Calculated properties

Compound	Space group	Method	Average volume per atom [Å³/atom]
CuBe3AlTe5	P1	r2SCAN+rVV10	24.3